* Hf2Rh2GaAl (P-6m2), on the lattice of Ti2Rh2GaAl: r²SCAN calculated band gap 0.0 eV
* VMnGaC (P-6m2): PBEsol+DMFT calculated band gap 0.0 eV
* CdHgZn8Se6Te4 (C2): r²SCANh calculated band gap 1.5 eV
* Sc5Sb4S (I4/m): HSEsol calculated band gap 0.0 eV
* SrCu2O2 (I41/amd): HSEsol calculated band gap 3.1 eV; vs experiment: band gap = 3.3 eV (298 K)
* PbTa2O6 (Pmma): BLYP calculated band gap 2.4 eV
* C5H3I2N (Fmm2): LDA calculated band gap 2.7 eV
* Mg4Pd3Cu (R-3m): WC calculated band gap 0.0 eV
* Ta2OsIr2NiZn2 (P-4m2): PBEsol+DMFT calculated band gap 0.0 eV
* Y3Cu2Pd2Ga4 (Cm): r²SCAN calculated band gap 0.0 eV
* CoCu11 (C2/m), +3% biaxial strain in the (010) plane: PBEsol calculated band gap 0.0 eV
* ε-titanium monoxide, biaxial ε_∥ = -1.5%, (0001) plane: PBEsol+DMFT calculated band gap 0.0 eV